trigonal AcHf2N3 (space group P-3m1, trigonal) was studied in r²SCAN, with independent particles, where its film's extinction coefficient k at 365 nm equals 0.86 and its film's refractive index n at 365 nm equals 2.43.
Within r²SCAN, with independent particles, tetragonal Sc5Zn2Sb (space group I4/mcm, tetragonal) is found to have a film's extinction coefficient k at 365 nm of 1.99 and a film's refractive index n at 365 nm of 2.40.
Within r²SCAN with the gap of HSE06, with independent particles, tetragonal MgTa2O6 (space group P4_2/mnm, tetragonal) is found to have a film's extinction coefficient k at 365 nm of 0.00 and a film's refractive index n at 365 nm of 2.26.
Heusler Au2HfIn was studied in r²SCAN, with independent particles, where its film's extinction coefficient k at 365 nm equals 2.45 and its film's refractive index n at 365 nm equals 2.15.
Sc2(TeO3)3 (space group P21/c) was studied in r²SCAN with the gap of HSE06, with independent particles, where its film's extinction coefficient k at 365 nm equals 0.00 and its film's refractive index n at 365 nm equals 2.15.
hexagonal V5Ge3 (space group P6_3/mcm, hexagonal) was studied in r²SCAN, with independent particles, where its film's extinction coefficient k at 365 nm equals 2.41 and its film's refractive index n at 365 nm equals 2.77.
Within r²SCAN, with independent particles, rhombohedral Y4SbTe3 (space group R-3m, rhombohedral) is found to have a film's extinction coefficient k at 365 nm of 1.09 and a film's refractive index n at 365 nm of 2.62.
YPdAg2 (space group I4/mmm) was studied in r²SCAN, with independent particles, where its film's extinction coefficient k at 365 nm equals 2.60 and its film's refractive index n at 365 nm equals 2.37.
MnTa3Se8 (space group Imm2) was studied in r²SCAN+rVV10, with independent particles, where its film's extinction coefficient k at 365 nm equals 1.54 and its film's refractive index n at 365 nm equals 2.96.
orthorhombic ThPd4 (space group Imma, orthorhombic) was studied in r²SCAN, with independent particles, where its film's extinction coefficient k at 365 nm equals 2.64 and its film's refractive index n at 365 nm equals 2.99.
hexagonal SrPd2Ag3 (space group P6/mmm, hexagonal) was studied in r²SCAN, with independent particles, where its film's extinction coefficient k at 365 nm equals 2.34 and its film's refractive index n at 365 nm equals 1.98.
hexagonal CaPd6Sb4 (space group P-6m2, hexagonal) was studied in r²SCAN, with independent particles, where its film's extinction coefficient k at 365 nm equals 2.05 and its film's refractive index n at 365 nm equals 2.24.
hexagonal ZnSc3N2 (space group P6_3/mmc, hexagonal) was studied in r²SCAN, with independent particles, where its film's extinction coefficient k at 365 nm equals 1.39 and its film's refractive index n at 365 nm equals 2.28.
trigonal Sc2TaC2 (space group P-3m1, trigonal) was studied in r²SCAN, with independent particles, where its film's extinction coefficient k at 365 nm equals 1.68 and its film's refractive index n at 365 nm equals 2.72.
Within r²SCAN+U with the gap of HSE06, with independent particles, triclinic Ca2Co3O8 (space group P-1, triclinic) is found to have a film's extinction coefficient k at 365 nm of 0.66 and a film's refractive index n at 365 nm of 3.15.
tetragonal Cr2VO6 (space group P4_2/mnm, tetragonal) was studied in r²SCAN, with independent particles, where its film's extinction coefficient k at 365 nm equals 1.37 and its film's refractive index n at 365 nm equals 2.91.
Within r²SCAN with the gap of HSE06, with independent particles, hexagonal Ca3SiO5 (space group P6_3mc, hexagonal) is found to have a film's extinction coefficient k at 365 nm of 0.00 and a film's refractive index n at 365 nm of 1.77.
Within r²SCAN, with independent particles, LuHfN2 (space group R-3m) is found to have a film's extinction coefficient k at 365 nm of 0.58 and a film's refractive index n at 365 nm of 2.12.
Within r²SCAN, with independent particles, LaPtGe (space group I41md) is found to have a film's extinction coefficient k at 365 nm of 2.06 and a film's refractive index n at 365 nm of 2.59.
Within r²SCAN, with independent particles, hexagonal Sc5Sb3 (space group P6_3/mcm, hexagonal) is found to have a film's extinction coefficient k at 365 nm of 2.22 and a film's refractive index n at 365 nm of 2.80.
Sc3IrSi3 (space group Pnma) was studied in r²SCAN, with independent particles, where its film's extinction coefficient k at 365 nm equals 2.33 and its film's refractive index n at 365 nm equals 2.69.
Within r²SCAN+D4, with independent particles, 1T-ZrTe2 is found to have a film's extinction coefficient k at 365 nm of 1.11 and a film's refractive index n at 365 nm of 3.05.
hexagonal PmSe (space group P6_3/mmc, hexagonal) was studied in r²SCAN+rVV10, with independent particles, where its film's extinction coefficient k at 365 nm equals 0.60 and its film's refractive index n at 365 nm equals 2.34.
Heusler ScNi2Sn was studied in r²SCAN, with independent particles, where its film's extinction coefficient k at 365 nm equals 2.11 and its film's refractive index n at 365 nm equals 3.02.
trigonal Hf2CuGa3 (space group P3m1, trigonal) was studied in r²SCAN, with independent particles, where its film's extinction coefficient k at 365 nm equals 2.54 and its film's refractive index n at 365 nm equals 3.35.
Within r²SCAN with the gap of HSE06, with independent particles, MgB4 (space group Pnma) is found to have a film's extinction coefficient k at 365 nm of 0.82 and a film's refractive index n at 365 nm of 3.58.
Within r²SCAN, with independent particles, hexagonal ScMoGe (space group P-62m, hexagonal) is found to have a film's extinction coefficient k at 365 nm of 2.94 and a film's refractive index n at 365 nm of 2.69.
Within r²SCAN, with independent particles, tetragonal ZrMnPt6 (space group P4/mmm, tetragonal) is found to have a film's extinction coefficient k at 365 nm of 3.41 and a film's refractive index n at 365 nm of 2.34.
Within r²SCAN, with independent particles, tetragonal ordered ScSe0.8S0.2 (space group I4/m, tetragonal) is found to have a film's extinction coefficient k at 365 nm of 0.58 and a film's refractive index n at 365 nm of 2.31.
Ruddlesden-Popper Sr2FeO4 was studied in r²SCAN, with independent particles, where its film's extinction coefficient k at 365 nm equals 1.25 and its film's refractive index n at 365 nm equals 1.54.
monoclinic ScCr2SbO8 (space group Cm, monoclinic) was studied in r²SCAN+U with the gap of HSE06, with independent particles, where its film's extinction coefficient k at 365 nm equals 0.33 and its film's refractive index n at 365 nm equals 2.43.
Within r²SCAN, with independent particles, cubic Co2NbGa (space group F-43m, cubic) is found to have a film's extinction coefficient k at 365 nm of 2.99 and a film's refractive index n at 365 nm of 2.63.